Computed values

Within r²SCAN, an orthorhombic ZrPbF₆(110) slab in Cmme is found to have an energy of adsorption of CO using the density functional chosen for this attempt of -0.23 eV.
an orthorhombic InHoCl₆(110) slab in F222 was studied in r2SCAN+rVV10, where its energy of adsorption of CO using the density functional chosen for this attempt equals -0.71 eV.
Within r2SCAN+rVV10, the (10-11) surface of TbAlCl6 in R-3 is found to have an energy of adsorption of CO using the density functional chosen for this attempt of -0.48 eV.
Within r2SCAN+rVV10, a trigonal HoLi₃Cl₆(101̄0) slab in P321 is found to have an energy of adsorption of CO using the density functional chosen for this attempt of -0.67 eV.
a tetragonal ScTbBr₂Cl₄(110) slab in P4₂nm was studied in r2SCAN+rVV10, where its energy of adsorption of CO using the density functional chosen for this attempt equals -0.74 eV.
Within r2SCAN+rVV10, a trigonal ErLaCl₆(101̄0) slab in P3̄ is found to have an energy of adsorption of CO using the density functional chosen for this attempt of -0.52 eV.
Within r2SCAN+rVV10, an orthorhombic ScHoCl₆(110) slab in F222 is found to have an energy of adsorption of CO using the density functional chosen for this attempt of -0.70 eV.
Within r2SCAN+rVV10, a rhombohedral ScErCl₆(011̄2) slab in R3̄ is found to have an energy of adsorption of CO using the density functional chosen for this attempt of -0.74 eV.